Computed values

Crystal, Symmetry, System, Functional, Remark, Surface energy [J/m²]
O9SrV4, P4/n, (001) surface plane, r2SCAN+U, -, 0.49
Hf2CuSi2, C2/m, (10-1) surface, r2SCAN, -, 2.09
BSi3Ti5, P63/mcm, (10-10) surface plane, r2SCAN, -, 2.08
GeN4SnZn2, Pmn21, (010) surface plane, r2SCAN, -, 1.12
Al11NiTi4, P4mm, (113) surface plane, r2SCAN, -, 1.59
MgNTi3, Pm-3m, (211) surface plane, r2SCAN, -, 2.26
CoPPd, P4/nmm, "(111) surface plane, no spin", r2SCAN, -, 1.54
MoSi2Th, Pnma, (101) surface plane, r2SCAN+rVV10, -, 2.01
cubic perovskite MoO3Sr, -, (100) surface plane, r2SCAN, -, 1.31
Mg8PrZn4, I4/mmm, (210) surface plane, r2SCAN, -, 1.03
Fe3Ge2Zr, Pmmn, (100) surface plane, r2SCAN, -, 1.89
Ni3RuSc4, P4/mmm, "(104) surface plane, no spin", r2SCAN, -, 1.63
FeB-type CuLa, -, (101) surface plane, r2SCAN+rVV10, -, 1.07
Co4TiZr, F-43m, (111) surface plane, r2SCAN, -, 2.53
Co3FeNi3, R3, (0001) surface plane, r2SCAN, -, 2.25
LiO2Ta, P63/mmc, (0001) surface plane, r2SCAN, -, 1.14
AgCu2Sc3, P4/mmm, (110) surface plane, r2SCAN+rVV10, -, 1.53
GaMn6V5, Immm, (100) surface plane, r2SCAN, -, 2.07
O4SbV, Pnna, (011) surface plane, r2SCAN, may be polar, 0.48
Ru3Si2Y, P6/mmm, (11-21) surface plane, PBEsol, -, 2.03
CaCuSn3, I4mm, (112) surface plane, r2SCAN, -, 0.43
AsIn3S2, Immm, (011) surface plane, r2SCAN, -, 0.31
TaReSi, Ima2, (110) surface, r2SCAN, -, 2.60
ZrB12, Fm-3m, (311) surface, r2SCAN, -, 2.94